Simulation summary

CaMgGe in P-62m / PET-OMat-S (machine-learned potential) / elastic constant C44 41.54 GPa / Poisson's ratio (Hill average) 0.174 / longitudinal speed of sound in a polycrystal 5.470 km/s / transverse speed of sound in a polycrystal 3.437 km/s / elastic Debye temperature 394.1 K